DFT results

rVV10 predicts that Ge3Bi2Te6 (Cm, #8) has an a-axis length of 7.521 angstrom, a lattice parameter b of 4.351 angstrom and a c-axis length of 21.93 angstrom. PBE+D3(BJ) gives ordered Hf0.5Ti0.5S2 (P2/m, #10) an a-axis length of 5.637 angstrom, a lattice parameter b of 3.490 angstrom, a c-axis length of 6.039 angstrom, a theoretical density of 4.956 g/cm³, a ⟨dNN⟩ of 2.449 angstrom and a conventional unit-cell parameter β of 90.05 degrees.